DFT results

crystal  space group  functional  result
trirutile Ta2NiO6  -  HSE06, on the structure from r2SCAN+U  high-frequency dielectric constant 4.81
TaThNdSiO8  C2  r2SCAN  high-frequency dielectric constant 4.13; lowest optical phonon frequency ω_opt(Γ) 90 cm^-1; maximum phonon frequency ω_max at Γ (with NAC) 952 cm^-1